Computed values

Formula & System & Method & Remark & Core-level P 2p3/2 binding energy (from the vacuum level of the adsorbate-free surface, calibrated to one measured line) [eV] & Core-level P 2p3/2 binding-energy shift (relative to the substrate's own line) [eV] \\
\hline
clean (110) surface of InP & surface P atom (bonded to 3 In, and to In of the adsorbate; 0.1 Å below the adsorbate-free surface's top heavy atom; one of 2 alike) beside the adsorbed product of the step InMe3 → InMe2* + Me*, coverage 0.68 per nm² & HSE06 ΔSCF on r²SCAN+rVV10 geometries & its lab check passed, but had no case like this; the product may have lower forms & 133.30 & -0.04 \\